wurtzite Si<sub>0.5</sub>Ge<sub>0.5</sub> (P6<sub>3</sub>mc) by LDA -> formation energy 0.03 eV/atom
trigonal Rb<sub>2</sub>AgI<sub>3</sub> (rubidium silver iodide) (P-3m1) by r2SCAN -> formation energy -1.31 eV/atom
tetragonal Pb<sub>2</sub>TiSnO<sub>6</sub> (lead titanium tin oxide) (P4/mmm) by LDA -> formation energy -2.26 eV/atom
hexagonal RbAu<sub>4</sub>Ga<sub>6</sub> intermetallic (P-6m2) by r2SCAN -> formation energy -0.24 eV/atom
tetragonal Fe<sub>2</sub>CoPt<sub>5</sub>Ni<sub>2</sub> intermetallic (P4mm) by LDA (remark: doubtful: it includes the strain energy of another functional's geometry) -> formation energy -0.07 eV/atom
hexagonal Nb<sub>4</sub>Al<sub>3</sub>C<sub>6</sub> (niobium aluminum carbide) (P6<sub>3</sub>/mmc) by PBE (remark: doubtful: it includes the strain energy of another functional's geometry) -> formation energy -0.38 eV/atom
LiAsSe2 (P4/mmm) by r2SCAN -> formation energy -0.51 eV/atom
cubic CuSe (copper selenide) (Fm-3m) by PBEsol -> formation energy -0.09 eV/atom [observed: CuSe (α, P63/mmc): formation enthalpy -39.5 kJ/mol (298 K)]
rhombohedral Sr<sub>2</sub>Hg<sub>4</sub>CdAl intermetallic (R-3m) by PET-OMAD-S (machine-learned potential) -> formation energy -0.38 eV/atom
tetragonal ordered NiS<sub>0.5</sub>Se<sub>0.5</sub> (P4mm) by rev-vdW-DF2 -> formation energy -0.30 eV/atom
orthorhombic NbRu<sub>3</sub>O<sub>8</sub> (niobium ruthenium oxide) (Cmmm) by MACE-MPA-0 (machine-learned potential) -> formation energy -1.54 eV/atom
VMoSe<sub>2</sub>Te<sub>2</sub>, two-dimensional crystal by r2SCAN (remark: doubtful: it includes the strain energy of another functional's geometry) -> formation energy -0.48 eV/atom
trigonal Lu<sub>2</sub>MnFe<sub>3</sub> intermetallic (P3m1) by PBE -> formation energy -0.11 eV/atom
tetragonal Sr<sub>2</sub>TiNbO<sub>6</sub> (strontium titanium niobium oxide) (P4/mmm) by LDA (remark: doubtful: it includes the strain energy of another functional's geometry) -> formation energy -3.42 eV/atom
orthorhombic RuV<sub>3</sub>O<sub>8</sub> (ruthenium vanadium oxide) (Cmmm) by PBE (remark: doubtful) -> formation energy -2.04 eV/atom
monoclinic YSc<sub>4</sub>GaN<sub>6</sub> (yttrium scandium gallium nitride) (Cm) by r2SCAN -> formation energy -1.77 eV/atom